Simulation summary

With transition-state theory on optB88-vdW//r2SCAN+rVV10, we obtain for the reaction O-H* + SiPh(OMe)3 → O-SiPh(OMe)2* + MeOH (SiPh(OMe)3 = trimethoxy(phenyl)silane) on a-SiO2 slab with 4.1 surface OH per nm² (A = 1.45 nm², P = 10 Pa) (remark: r2SCAN+rVV10 missed its lab check on sticking probabilities; one patch of a glass that a learned potential made; the slab has a lower form) a log10 of net reaction events per site per second at 150 °C, disregarding competing reactions of -4.6, a log10 of net reaction events per site per second at 250 °C, disregarding competing reactions of -1.9, a log10 of net reaction events per site per second at 350 °C, disregarding competing reactions of -2.1 and a log10 of net reaction events per site per second at 450 °C, disregarding competing reactions of -2.5. Calculations on the reaction N-H* + SiH3Me → N-SiH2Me* + H2 (SiH3Me = methylsilane) on amorphous Si3N4 with 4.3 NH2 and 4.3 NH per nm² (1.16 nm² cell, gas at 10 Pa) with transition-state theory on optB88-vdW//r2SCAN+rVV10 (remark: r2SCAN+rVV10 missed its lab check on sticking probabilities; its edge-sharing tetrahedra may be unusually reactive; one patch of a glass that a learned potential made; the slab has a lower form) yield a log10 of net reaction events per site per second at 150 °C, disregarding competing reactions of -12.4, a log10 of net reaction events per site per second at 250 °C, disregarding competing reactions of -10.2, a log10 of net reaction events per site per second at 350 °C, disregarding competing reactions of -8.7 and a log10 of net reaction events per site per second at 450 °C, disregarding competing reactions of -7.6. Calculations on the reaction Mo(NtBu)2(NMe2)2 → Mo(NtBu)2(NMe2)* + NMe2* (Mo(NtBu)2(NMe2)2 = bis(tert-butylimido)bis(dimethylamido)molybdenum) at a full inhibitor layer of bis(dimethylamino)dimethylsilane (bound by SiMe2(NMe2)2 → SiC4H12N* + C2H6N*; 1.3 per nm²) on bare (110) face of tungsten (A = 1.48 nm², P = 10 Pa) with transition-state theory on r2SCAN+rVV10 (remark: not checked against measurements; a product has no bond to the surface, and might desorb; the inhibitors move aside, over an unknown barrier; with estimated vibrations) yield a log10 of net reaction events per site per second at 150 °C, disregarding competing reactions of -34.7, a log10 of net reaction events per site per second at 250 °C, disregarding competing reactions of -29.3 and a log10 of net reaction events per site per second at 350 °C, disregarding competing reactions of -25.6. Calculations on the reaction Hf(NMe2)4 → C8H23HfN4* + H* (by C-H scission; Hf(NMe2)4 = tetrakis(dimethylamido)hafnium) at a full inhibitor layer of trichloro(propyl)silane (bound by Si(nPr)Cl3 → SiC3H7Cl* + 2 Cl*; 1.3 per nm²), less one molecule per cell, on bare (0001) face of ruthenium (A = 1.57 nm², P = 10 Pa) with transition-state theory on rev-vdW-DF2//r2SCAN+rVV10 (remark: not checked against measurements; the inhibitors move aside, over an unknown barrier; with estimated vibrations) yield a log10 of net reaction events per site per second at 150 °C, disregarding competing reactions of 4.1, a log10 of net reaction events per site per second at 250 °C, disregarding competing reactions of 4.1 and a log10 of net reaction events per site per second at 350 °C, disregarding competing reactions of 4.0. With transition-state theory on HSE06-D3(BJ)//r2SCAN+rVV10, we obtain for the reaction [C6H5S]* + MoO2Cl2 → Cl* + [C6H5S]MoO2Cl at a full inhibitor layer of benzenethiol (bound by PhSH + OH* → C6H5S* + H2O; 2.7 per nm²), less one molecule per cell, on amorphous Al2O3 with 7.2 OH per nm² (1.11 nm² cell, gas at 10 Pa) (remark: not checked against measurements; from a constrained structure, not a true saddle; one patch of a glass that a learned potential made; the slab has a lower form; the true top may be higher; with estimated vibrations) a log10 of net reaction events per site per second at 250 °C, disregarding competing reactions of 4.2, a log10 of net reaction events per site per second at 400 °C, disregarding competing reactions of 3.8 and a log10 of net reaction events per site per second at 550 °C, disregarding competing reactions of 3.2.